Simulation summary

Calculations on an ordered monolayer of the thiol C12H26S (R-SH → RS* + ½ H2, R = dodecyl) on clean Pd(111) (3.81 molecules per nm², 1 per cell) with optB88-vdW on rev-vdW-DF2 geometries (remark: not checked against measurements; r2SCAN+rVV10's magnetism here may be an artefact; noisy by about 0.05 eV) yield a bare-substrate work function of 5.59 eV.
With r2SCAN+rVV10//rev-vdW-DF2, we obtain for the reaction Ir(acac)* → Ir* + acac* on Ir(100) (acac: acetylacetonate) (remark: the same calculation in rev-vdW-DF2 missed its lab check; no saddle was found on the path) an energy of the highest point on the proposed path relative to the adsorbed reactant of 0.90 eV.
Calculations on interstitial P in zinc-blende CdTe (F-43m) with r2SCAN+rVV10 with HSE06 band edges (remark: a lower state may be missing; spin-orbit coupling matters here, and is left out) yield a trap level Et − Ev (0/+) of 0.85 eV, a trap depth Ec − Et (0/+) of 0.72 eV, a trap level Et − Ev (-/0) of 1.11 eV and a trap depth Ec − Et (-/0) of 0.46 eV.
Calculations on a C atom (bonded to H and 2 C) of intact adsorbed Pt(MeCp)Me3 on clean (0001) surface of β-Si3N4 (coverage 0.67 per nm²) with r2SCAN+rVV10 (remark: the surface is metastable, as it has a lower form; partly dissociated, with a bond stretched by over 18%; at best metastable, as a reacted form is lower) yield a C–H bond length of 1.08 Å, a d_min(C–C) of 1.36 Å, a longest C-C bond distance of 1.49 Å and a perpendicular height above the outermost heavy atom of the adsorbate-free substrate of 2.5 Å.
Calculations on a surface Hf atom (bonded to 4 O, and to N of the adsorbate; 0.8 Å below the adsorbate-free surface's top heavy atom) beside intact adsorbed HfCp(NMe2)3 on bare monoclinic HfO2(001) (coverage 0.95 per nm²) with r2SCAN+rVV10 (remark: the surface is metastable, as it has a lower form; partly dissociated, with a bond stretched by over 18%; a bond of the surface opens) yield a length of the shortest hafnium–oxygen bond of 1.92 Å, a distance from Hf to its farthest bonded O neighbor of 2.25 Å and a Hf–N bond length to the adsorbate of 2.18 Å.
With LAK on r2SCAN geometries, we obtain for a Ga atom (bonded to 5 O; 3.58 Å from the defect) at interstitial H (charge -1; as H on metal; nearest metals Ga at 1.5 Å, Ga at 3.3 Å, Zn at 3.3 Å, Ga at 3.3 Å and Ga at 3.4 Å) in amorphous Ga-Zn-O with Ga:Zn = 2:1 (remark: such values missed their lab check; a learned potential made the glass; usually not the lowest form at this charge; includes a lasting rearrangement of the glass) a ⁷¹Ga quadrupolar coupling constant C_Q of 14.1 MHz.
Calculations on the reaction O-Ta(NMe2)4* + H2 → O-TaH(NMe2)3* + HNMe2 (co-reactant's ligand exchange; following O-H* + Ta(NMe2)5 → O-Ta(NMe2)4* + HNMe2; the grafted Ta is bonded to one O of the surface) on α-cristobalite SiO2(101) with 4.9 single silanols per nm² (1.63 nm² cell) with HSE06-D3(BJ)//r2SCAN+rVV10 (remark: not checked against measurements) yield a pre-reaction adsorption energy (negative = energetically favorable) of -0.07 eV, an E(separated products) − E(separated reactants) of 0.65 eV, a final-state energy with the by-product desorbed, referenced to the isolated reactants (best site found) of 0.40 eV, a ΔE_rxn from separated reactants to products still adsorbed on the surface of -0.25 eV and a desorption energy of the gas-phase product of 0.90 eV.
Calculations on a Mo atom (in F5Mo; bonded to 5 F, and to Pt of the surface) of the adsorbed product of the step MoF6 → MoF5* + F* on clean Pt(111) (coverage 0.94 per nm²) with r2SCAN ΔSCF on r2SCAN+rVV10 geometries (remark: not checked against measurements; the program warned about the relaxation's electronic state; the product may have lower forms; less sure for a transition metal in a compound) yield a Mo 3d5/2 BE shift from Mo with 6 bonded F neighbors in MoF6 vapor (WF of the adsorbate-free surface added) of -6.60 eV, a Mo 3d5/2 binding-energy shift excluding final-state relaxation, with the pre-adsorption surface work function added (reference: Mo bonded to 6 F in gas-phase MoF6) of -2.16 eV and a final-state (FS) term of the Mo 3d5/2 CLS (ref. Mo bound to 6 F in MoF6 gas, adsorbate-free surface WF added) of -4.44 eV.
With r2SCAN ΔSCF on r2SCAN+rVV10 geometries, we obtain for a C atom (bonded to 3 H and N; one of 4 alike) of intact adsorbed W(NtBu)2(NMe2)2 on clean NiSi(010) (Pnma setting, b the shortest axis) (coverage 0.44 per nm²) (remark: not checked against measurements; the thin slab distorts; the surface is metastable, as it has a lower form; partly dissociated, with a bond stretched by over 18%) a core-level C 1s binding-energy shift (relative to C bonded to 3 H and N in gaseous W(NtBu)2(NMe2)2, after adding the adsorbate-free surface's work function) of -0.64 eV, an initial-state part of the C 1s shift (relative to C bonded to 3 H and N in gaseous W(NtBu)2(NMe2)2, after adding the adsorbate-free surface's work function) of 1.42 eV and a final-state (screening) part of the C 1s shift (relative to C bonded to 3 H and N in gaseous W(NtBu)2(NMe2)2, after adding the adsorbate-free surface's work function) of -2.06 eV.
Calculations on the Ru(0001)/w-Al0.67Sc0.33N(0001)/Ru(0001) junction in short circuit (10 cation planes thick, ordered alloy with zigzag chains of the rarer cation, hcp Ru strained to fit the film, abrupt single-domain model, planes counted from the interface that the polarization points away from) with r2SCAN+rVV10 (remark: not checked against measurements) yield an out-of-plane polar offset Δz(cation–anion) at cation plane 7 of 0.51 Å, an out-of-plane polar offset Δz(cation–anion) at cation plane 8 of 0.51 Å, an out-of-plane polar offset Δz(cation–anion) at cation plane 9 of 0.50 Å and an out-of-plane polar offset Δz(cation–anion) at cation plane 10 of 0.55 Å.
Calculations on an unsaturated bond on a Ga atom bonded to three N atoms, close to the interface of SiO2 on the polar faces of Al0.25Ga0.75N (0.6 Å into the Al0.25Ga0.75N from interface 1, the metal face, (0001), of Al0.25Ga0.75N against SiO2, total charge 0, reaction: among the atoms of Ga-H + NH3, a step that breaks Ga-H, Ga-O and N-H and forms Al-N, Al-H, Ga-O and H-H) with r2SCAN+rVV10 (remark: one path at one site in one model; a more direct path may be much lower; the H2 is bound to the site; not checked against measurements) yield an activation energy of the forward reaction of 1.92 eV and an Ea,rev of 0.77 eV.
Calculations on an O atom (neighbours Zn at 1.95 Å (which has 4 O), Zn at 1.95 Å (4 O), Zn at 1.99 Å (3 O), Zn at 2.06 Å (4 O); 2.98 Å from the defect) at an O vacancy (charge 0; the missing O was bonded to 1 Ga and 2 Zn; nearest metals Zn at 1.3 Å, Ga at 1.6 Å, Zn at 1.7 Å, Zn at 3.4 Å and Ga at 3.5 Å) in amorphous Ga-Zn-O with Ga:Zn = 1:2 (1 eV broadening, energy scale calibrated to ZnO's measured peak) with LAK with a full core hole on r2SCAN geometries (remark: not checked against measurements; a learned potential made the glass) yield an O K-edge absorption intensity at the top of peak 1 of 3 (as a cross section) of 0.85 Mb, a peak absorption cross section at the oxygen K edge (2nd peak out of 3) of 0.68 Mb and a σ_abs at the 3rd of 3 O K-edge peaks of 0.60 Mb.
With DFT (r2SCAN), we obtain for Mg on Zr's site next to Ti on Zr's site in monoclinic ZrO2 (P21/c) (charge -2) a Bader effective charge of an individual O atom at a distance of 3.0 Å from the defect center of -1.33 e, a Bader effective charge of an individual O atom at a distance of 3.2 Å from the defect center of -1.34 e, a Bader effective charge of an individual O atom at a distance of 3.6 Å from the defect center of -1.33 e, a Bader effective charge of an individual O atom at a distance of 3.9 Å from the defect center of -1.35 e, a ⟨q_Bader⟩ over 2 O atoms at 4.1 Å from the defect centre of -1.36 e and a Bader effective charge of an individual Zr atom at a distance of 4.3 Å from the defect center of 2.65 e.
Calculations on a single W adatom on two layers of pseudomorphic Ir on Rh(111) with DFT (PBEsol) (remark: the added element's arrangement is assumed) yield a dTS(ad–Ir), shortest, lowest-barrier hop of 2.29 Å, a transition-state height above the clean surface's topmost atom, for the lowest-barrier hop of 1.79 Å, a Bader charge at the saddle point for the most favorable hop of 0.77 e and an adatom spin moment magnitude (Hirshfeld) at the lowest-barrier hopping saddle point of 0.00 Bohr magnetons.
Calculations on a short-circuited SrRuO3/PbTiO3/SrRuO3 (001) capacitor with a tetragonal P4mm film and RuO2-terminated electrodes (17 cation planes thick, ending in PbO, cubic perovskite SrRuO3 strained to fit the film, abrupt single-domain model, with Ca in place of all the outermost cations at its top interface, polarized away from the top interface, at the interface that the polarization points away from) with r2SCAN+rVV10 (remark: not checked against measurements) yield a number of contacts per unit area between film Ca and electrode Sr atoms of 6.6 per nm², a closest Ca(film)···Sr(electrode) contact of 4.24 Å and a mean interfacial bond length between film Ca and electrode Sr of 4.24 Å.
With hybrid DFT (HSE06), we obtain for near-interface C interstitial in nitrided SiO2/4H-SiC on the polar faces (0.6 Å into the amorphous SiO2 from interface 2, the C face, (000-1), of 4H-SiC against nitrided SiO2, bonded to 1 N + 1 O + 1 Si at charge +2, bonded to 1 N + 1 O + 2 Si at charge -2) (remark: one site in one model; one charge is only metastable; includes a wider rearrangement of the stack; its depth differs with its charge; this method missed its lab check; includes rebonding) an optical charge-transition level from charge +1 to 0, relative to the 4H-SiC VBM of 1.78 eV, an E(q = 0, geometry of q = +1) − E(q = 0, relaxed geometry) of 2.36 eV and a 1D configuration coordinate offset ΔQ, charge states +1/0 of 14.1 amu^½ Å.
Calculations on H at a vacancy trap on the Ti sublattice of Ti5Si3 (#193) (the lowest of the inequivalent Ti sites, H next to 5 Ti) with DFT (r2SCAN) (remark: rough, from a coarse k-mesh) yield a trace of the relaxation volume tensor of -0.7 Å3.
Calculations on the gas-phase protolysis Pt(acac)2 + CH3CH(CH3)OH → Pt(CH3CH(CH3)O)(acac) + Hacac (Hacac: acetylacetone (enol), acac: acetylacetonate) with transition-state theory with Eckart tunneling on ωB97M-V//ωB97X-D3(BJ) (remark: this method missed its lab check on rates) yield a common logarithm of the limiting high-pressure reaction probability per collision at 100 °C of -20.9, a common logarithm of the limiting high-pressure reaction probability per collision at 200 °C of -16.7, a common logarithm of the limiting high-pressure reaction probability per collision at 300 °C of -14.6 and a common logarithm of the limiting high-pressure reaction probability per collision at 400 °C of -13.3.
Calculations on the Sc_Hf-H_i complex in HfZrO4 (#7) (polar orthorhombic phase, Hf and Zr in alternate (001) planes, charge 0) with DFT (r2SCAN) (remark: such values missed their lab check) yield an initial-state O 1s core-level binding energy shift relative to the pristine crystal for an atom 3.1 Å from the defect center of -0.06 eV, an initial-state O 1s core-level binding energy shift relative to the pristine crystal for an atom 3.2 Å from the defect center of 0.00 eV, an initial-state O 1s core-level binding-energy shift relative to the perfect crystal, averaged over 2 atoms 3.6 Å from the defect center of 0.03 eV, an initial-state O 1s core-level binding energy shift relative to the pristine crystal for an atom 4.7 Å from the defect center of 0.14 eV and an initial-state O 1s core-level binding energy shift relative to the pristine crystal for an atom 5.0 Å from the defect center of 0.11 eV.
With ωB97X-D3(BJ), we obtain for an intermediate of the gas-phase ligand exchange Pt(CH2CHCH2)2 + SiH3N(CH3)2 → Pt(CH2CHCH2)(N(CH3)2) + SiH3CH2CHCH2 (singlet, with both the old and the new bonds) a Si–C separation for the bond created by the reaction of 1.91 Å and a Mayer bond order for the silicon–carbon bond established in the course of the reaction of 0.97.
Calculations on the band of the antisymmetric As-H stretch of AsH2 bonded to Si (one mode per cell) at the reacting site after the step AsH3(g) → AsH2* + H* (at the two atoms of one dimer (bare Si and bare Si)) on clean Si0.75Ge0.25(001)-(2×1) surface (2.4 nm² cell) with DFT (PBEsol) (remark: the product may have lower forms) yield a harmonic vibrational frequency of 2070 cm⁻¹.
With hybrid DFT (HSE06), we obtain for the Ga_Mg-V_Mg complex in MgO (#225) (charge 0, spin 1/2, about Cs symmetry, nucleus: Mg with 6 O at 2.01 to 2.23 Å, 2.23 Å from the atom with the most spin) (remark: HSE06, which gave the structure, may spread the hole too far) an e²qQ/h for ²⁵Mg of 5.97 MHz, a η of 0.02, a ∫(ρ↑ − ρ↓) dV over the atom's Voronoi cell of 0.008 electrons, a s-orbital spin population in the atom's PAW sphere of -0.002 electrons, a Np↑ − Np↓ in the atom's PAW sphere of 0.001 electrons and an integrated d spin density inside the atomic PAW sphere of 0.003 electrons.
Calculations on an In atom (bonded to 6 O at 2.12 to 2.43 Å) in amorphous In-Zn-O with In:Zn = 1:3 (defect-free, quenched sample 5) with DFT (r2SCAN) (remark: such values missed their lab check, which had only other elements; a learned potential made the glass) yield a ¹¹⁵In NQCC (C_Q) of 239 MHz and a quadrupole asymmetry parameter η of 0.23.
Calculations on the point defect Rh_Sn in rutile SnO2 (charge 0, spin 1/2, about D2h symmetry, nucleus: Rh with 6 O at 1.97 to 2.01 Å, part of the defect and with the most spin) with r2SCAN on HSE06 geometries yield a ∫(ρ↑ − ρ↓) dV over the atom's Voronoi cell of 0.653 electrons.
With DFT (r2SCAN), we obtain for a Ga atom (neighbours O at 1.86, 1.87, 1.88, 1.95 and 2.06 Å; nearest metal Ga at 3.02 Å) in amorphous In-Ga-O with In:Ga = 1:2 (defect-free, quenched sample 8) (remark: not checked against measurements; a learned potential made the glass) an initial-state Ga 1s binding energy relative to the average for gallium in the defect-free film of -0.26 eV.
Calculations on Al-doped ZnSe (F-43m, 3.4×10²⁰ cm⁻³, 1.56% of Zn sites substituted) (periodic array of neutral dopants, at the undoped r2SCAN lattice, no spin-orbit coupling) with LAK on r2SCAN geometries (remark: not checked against measurements) yield an εF − εc for rigid undoped-host bands at matched electron concentration of 0.802 eV and a DOS at the Fermi level in the rigid-band approximation (undoped host, same electron density) of 9.2e+20 per eV per cm³.
With ωB97M-V//r2SCAN+rVV10, we obtain for the etch reaction MgF2(s) + NMe3(g) → MgF2(NMe3)(g) of bulk MgF2 (P42/mnm) (remark: only r2SCAN+rVV10 has a lab check's verdict) an overall reaction energy, normalized per atom removed of 2.85 eV.
With RPBE on r2SCAN geometries, we obtain for the point defect Sc_Si in Pd2Si (#189) (the lowest of the inequivalent sites) (remark: not checked against measurements) a defect formation energy of dissolved Sc, chemical potentials fixed by bulk Sc and bulk Si of -0.28 eV.
With HISS, we obtain for a Si vacancy with added 2 H near the interface of Si4O5N2 on Si(001) (3.4 Å into the Si from interface 1) (remark: one site in one model; shallow levels aren't counted) a most stable defect charge state with the Fermi energy at the top of the silicon valence band of 1 e and a thermodynamically stable charge state for EF at the Si CBM of -1 e.
Calculations on GaN(0001) with a 3:4 F:top-layer Ga ratio, after substitution of 1.0 N nm⁻² by 3 F apiece (1.05 nm² cell) with HSE06//r2SCAN+rVV10 (remark: a rebuilt layer, which a real surface needn't reach; the polar slab has an unscreened field) yield an E_VBM − E_vac for the upper half of the slab of -8.52 eV and a CBM of the slab's upper half vs. vacuum of -4.48 eV.
With ωB97M-V/SMD//B3LYP-D4 with no outer waters and a literature proton hydration energy, we obtain for the aqueous reduction reaction [Cu(NH3)2(H2O)4]³⁺ + e⁻ ⟶ [Cu(NH3)2(H2O)4]²⁺ (remark: this method missed its lab check; the method's mean absolute error on like measurements is 0.49 V) an E° vs SHE of 3.32 V.
With HSE06+D3(BJ)//r2SCAN+rVV10, we obtain for an individual Bi adatom on the (2×1) reconstruction of Si(100) with all dimer atoms singly H-terminated (remark: the same calculation in r2SCAN+rVV10 missed its lab check on metal adatoms) an adsorption energy relative to the free atom (negative = bound) of -2.025 eV.